Calculated properties

| formula | symmetry | system | theory | remark | result |
|---|---|---|---|---|---|
| ScInAl$_{2}$O$_{6}$ | R3 | substitutional Ge on the Al site (site 1 of 2), 1/8 substitution | r2SCAN | doubtful: it includes the strain energy of another functional's geometry | substitution energy 6.29 eV |
| TiNbMn$_{2}$Fe$_{2}$ | Cmc2$_{1}$ | - | PBEsol | - | DOS within ~0.4 eV of E$_{F}$ 1.377 states/eV per atom |
| W$_{2}$MoS$_{3}$Se$_{3}$ | - | substitutional I on the Se site (site 3 of 3) in a sheet, with 16.7% iodine | r2SCAN | - | M$_{tot}$ per cell 1 Bohr magnetons; highest spin magnetic moment among all atomic sites 0.669 Bohr magnetons |
| ZrNi$_{4}$As$_{2}$ | P4$_{2}$/mnm | - | PBEsol | - | lattice parameter a 6.991 Å; c 3.711 Å |